First-principles data

With PBEsol, we obtain for MgZrIrMn intermetallic (space group F-43m, #216) a lowest optical phonon at the zone centre (negative if imaginary) of 124.2 cm⁻¹. With r2SCAN, we obtain for Nb2MoCu intermetallic (space group P4/mmm, #123) a phonon-limited resistivity at 300 K of 26.0 μΩ cm. Calculations on Ta3N5 (space group Cmcm) (+2.25% biaxial strain in the (010) plane) with r2SCAN yield a longest distance from N to its first shell of neighbours of 2.261 Å and a strain normal to the (010) plane of -1.802 %. Calculations on Sc2SeTe (space group P-6m2, #187) (under uniaxial strain of +3% in the [0001] direction) with r2SCAN yield a lattice constant a of 3.908 Å, a lattice constant c of 7.021 Å, a density of 5.301 g/cm³, a mean distance to the nearest neighbour of 2.823 Å, a shortest distance from Se to its first shell of neighbours of 2.785 Å and a longest distance from Se to its first shell of neighbours of 2.785 Å. Calculations on beryllium gold bromide (BeAu2Br4) (space group I-42m, #121) with PBEsol+D3(BJ) (remark: doubtful) yield a mean electronic relative permittivity of 5.371 and a long-wavelength refractive index (mean over directions) of 2.318. With r2SCAN-L, we obtain for tantalum tungsten molybdenum nitride (TaWMo2N4) (space group P-3m1, #164) (at 6 GPa) a volume of 10.2 Å³/atom. Calculations on Be2SSe4Zn3 (space group R3m, #160) with PBEsol yield a calculated band gap of 1.89 eV. With r2SCAN, we obtain for TiGaN2 (space group P4/mmm) a bulk modulus of 242 GPa.